{"formula": "ordered PbS0.5Se0.5", "case": "isolated sheet, biaxial in-plane strain ε = +1%", "xc": "PBEsol", "remark": "doubtful", "VBM depth below vacuum [eV]": 4.4}
{"formula": "LuBiO3", "sg": "I4/mcm", "xc": "WC", "remark": "doubtful: it includes the strain energy of another functional's geometry", "formation energy [eV/atom]": -1.6}